DFT results

Calculations on an Al atom occupying a Ni lattice site (AlNi) (8-fold site) in Ni5Si3 (space group P63/mcm, hexagonal) (1/20 substitution) with r2SCAN-L yield a density of states within about 0.4 eV of the Fermi level of 0.350 states/eV per atom.